DFT results

Al vacancy near the interface of SiO2 on polar Al0.25Ga0.75N surfaces, 3.9 Å deep in Al0.25Ga0.75N from interface 2, the N-polar (000-1) face of Al0.25Ga0.75N in contact with SiO2, 4-fold N coordinated; HSE06 (remark: one site in one model; the defect moves or rebonds away from this site; this method missed its lab check); isotropic 14N hyperfine parameter at the most spin-polarized atom in charge state +4: 25.4 MHz